Calculated properties

formula, space group, case, functional, remark, formation energy [eV]
Ag₂BaSn₃, No. 191, "neutral point defect Vac_Ba, 36-atom cell, chemical potentials of the pure elements", WC, doubtful: it includes the strain energy of another functional's geometry, 3.26
BaLaAl2O6, Fm-3m, "neutral La vacancy, 40-atom cell, from the pure elements", r2SCAN, -, 13.62
Pt3AuZn2, P4/mmm, "neutral O interstitial, 24-atom cell, from the pure elements", SevenNet-0 (machine-learned potential), -, 0.39
CaLaO₆Ti₂, No. 155, "neutral point defect Ca_La, 40-atom cell, chemical potentials of the pure elements", PBEsol, -, 0.49